First-principles data

Task: estimate the r²SCAN result for In at the Pb position (4-fold site) in PbZnSSe (#156) (on 1 of 8 sublattice sites) (remark: doubtful).
Answer: cell spin magnetic moment 0.222 μB and maximum spin magnetic moment on a single atom 0.023 μB

Task: estimate the PBE result for a neutral As-site vacancy (site 8 of 10) in InGaAl8As10 (#1) (supercell size: 40 atoms) (remark: doubtful).
Answer: cell spin magnetic moment 0.332 μB and maximum spin magnetic moment on a single atom 0.028 μB

Q: What does PBEsol give for In substituting for Pb in rock-salt PbSe (Fm-3m) (1 in 16) (remark: doubtful)?
A: The cell spin magnetic moment is 0.490 μB and the maximum spin magnetic moment on a single atom is 0.107 μB.

Task: estimate the PBEsol result for a neutral Si vacancy in Li2SiO3 (Cmc21) (36-atom cell).
Answer: cell spin magnetic moment 2 μB and maximum spin magnetic moment on a single atom 0.720 μB

Task: estimate the WC result for Ta at the Ti position in HfTiO4 (#119) (on 1 of 5 sublattice sites) (remark: doubtful).
Answer: cell spin magnetic moment 0.123 μB and maximum spin magnetic moment on a single atom 0.029 μB

Q: What does r²SCAN give for a neutral Ti vacancy (6-fold site) in NaBiTi2O6 (R3) (30-atom cell)?
A: The cell spin magnetic moment is 2 μB and the maximum spin magnetic moment on a single atom is 0.722 μB.

Task: estimate the r²SCAN+D4 result for Te at the Br position in CdI2-type MgBr2 (doped at 1 in 18, biaxially strained by -0.5% in the (0001) plane).
Answer: cell spin magnetic moment 1 μB and maximum spin magnetic moment on a single atom 0.415 μB

Q: What does HSEsol give for Te at the I position in Na3Cl2I (#164) (+2.4% biaxial strain in the (0001) plane (indexed on the ordered cell), 1 in 4) (remark: doubtful)?
A: The cell spin magnetic moment is 1 μB.

Q: What does r²SCAN+D4 give for a neutral Bi-site vacancy in BiSeI (#62) (supercell size: 24 atoms)?
A: The cell spin magnetic moment is 1 μB and the maximum spin magnetic moment on a single atom is 0.289 μB.

Q: What does PBE give for Sb substituting for Ti in TiSiO4 (F-43m) (1 in 4)?
A: The cell spin magnetic moment is 1 μB and the maximum spin magnetic moment on a single atom is 0.497 μB.

Task: estimate the PW91 result for Pt at the Cr position in NaCrSe2 (#166) (dopant: Pt, 25%) (remark: doubtful: the moment doesn't fit the electron count, so bands are partly filled on this k-mesh).
Answer: cell spin magnetic moment 8.401 μB and maximum spin magnetic moment on a single atom 2.803 μB

Task: estimate the r²SCAN+D3(BJ)-ATM result for N substituting for S (site 3 of 3) in ZrS3 (P21/m) (under +2% of biaxial strain in the (001) plane, 1 in 24).
Answer: cell spin magnetic moment 1 μB and maximum spin magnetic moment on a single atom 0.308 μB

Task: estimate the RPBE result for In substituting for Si (site 2 of 3) in TiSiC2 (P3m1) (1 in 9) (remark: doubtful).
Answer: cell spin magnetic moment 0.458 μB and maximum spin magnetic moment on a single atom 0.035 μB

Task: estimate the r²SCAN result for P at the O position (3-fold site) in LaSc2RuO6 (#146) (on 1 of 24 sublattice sites).
Answer: cell spin magnetic moment 5 μB and maximum spin magnetic moment on a single atom 0.701 μB

Task: estimate the PBEsol result for S at the Br position in rock-salt RbBr (dopant: S, 6.25%).
Answer: cell spin magnetic moment 1 μB and maximum spin magnetic moment on a single atom 0.430 μB

Q: What does HSE03 give for Ge at the In position (next to 1 Ga and 3 S) in In3GaSe2S2 (#156) (dopant: Ge, 16.7%) (remark: doubtful)?
A: The cell spin magnetic moment is 0.250 μB and the maximum spin magnetic moment on a single atom is 0.077 μB.

Task: estimate the r²SCAN result for Cl at the Se position in antifluorite Li2Se (#225) (on 1 of 16 sublattice sites) (remark: doubtful).
Answer: cell spin magnetic moment 0.081 μB and maximum spin magnetic moment on a single atom 0.001 μB

Task: estimate the PBE+D3(BJ) result for a neutral B-site vacancy in GaB2Al3N6 (#157) (supercell size: 36 atoms).
Answer: cell spin magnetic moment 3 μB and maximum spin magnetic moment on a single atom 0.237 μB

Task: estimate the r²SCAN result for neutral H in an interstitial position in LiAgCl2 (#31) (32-atom simulation cell, +0.5% equibiaxial strain parallel to (001)).
Answer: cell spin magnetic moment 1 μB and maximum spin magnetic moment on a single atom 0.171 μB

Task: estimate the r²SCAN result for a neutral F vacancy (site 1 of 2) in Li2TiF6 (P42/mnm) (36-atom cell).
Answer: cell spin magnetic moment 1 μB and maximum spin magnetic moment on a single atom 0.429 μB

Task: estimate the r²SCAN result for a neutral Cs-site vacancy in Cs2AgAlCl6 (#225) (supercell size: 40 atoms) (remark: doubtful).
Answer: cell spin magnetic moment 1 μB

Task: estimate the r²SCAN+D3(BJ) result for Cd at the Ga position in beta-GaSe (#194) (on 1 of 16 sublattice sites) (remark: doubtful: the moment doesn't fit the electron count, so bands are partly filled on this k-mesh).
Answer: cell spin magnetic moment 0.557 μB and maximum spin magnetic moment on a single atom 0.041 μB

Q: What does optB88-vdW give for Te at the I position (next to 6 Na) in KNa3I4 (#221) (on 1 of 16 sublattice sites)?
A: The cell spin magnetic moment is 1 μB and the maximum spin magnetic moment on a single atom is 0.728 μB.

Q: What does PBE give for N at the O position in ilmenite-type MgTiO3 (dopant: N, 4.17%)?
A: The cell spin magnetic moment is 1 μB and the maximum spin magnetic moment on a single atom is 0.864 μB.

Q: What does rSCAN give for a neutral Ga-site vacancy in wurtzite GaN (supercell size: 36 atoms)?
A: The cell spin magnetic moment is 3 μB and the maximum spin magnetic moment on a single atom is 0.271 μB.

Task: estimate the LDA result for Se at the Br position (6-fold site) in Li6VBr8 (#139) (on 1 of 16 sublattice sites).
Answer: cell spin magnetic moment 5 μB and maximum spin magnetic moment on a single atom 2.163 μB

Q: What does r²SCAN give for As at the S position (site 1 of 2) in Cd3SSe2 (#8) (on 1 of 6 sublattice sites)?
A: The cell spin magnetic moment is 1 μB and the maximum spin magnetic moment on a single atom is 0.299 μB.

Task: estimate the rev-vdW-DF2 result for a neutral W-on-S antisite defect (next to 1 Mo and 2 W) in W3MoS4Se4 (#25) (supercell size: 24 atoms).
Answer: cell spin magnetic moment 2.001 μB and maximum spin magnetic moment on a single atom 1.229 μB

Q: What does rev-vdW-DF2 give for N at the O position (site 10 of 10) in TaNbV2O10 (#6) (dopant: N, 10%)?
A: The cell spin magnetic moment is 0.944 μB and the maximum spin magnetic moment on a single atom is 0.481 μB.

Q: What does PBEsol give for N substituting for Se in YSeH (P-6m2) (1 in 8) (remark: doubtful: the moment doesn't fit the electron count, so bands are partly filled on this k-mesh)?
A: The cell spin magnetic moment is 0.773 μB and the maximum spin magnetic moment on a single atom is 0.657 μB.

Task: estimate the revPBE result for a neutral Cu-on-Cr antisite defect in CuCrS2 (#160) (supercell size: 28 atoms).
Answer: cell spin magnetic moment 16.05 μB and maximum spin magnetic moment on a single atom 2.832 μB

Task: estimate the r²SCAN result for Zr substituting for Y in YNbO4 (P2/c) (1 in 4).
Answer: cell spin magnetic moment 1 μB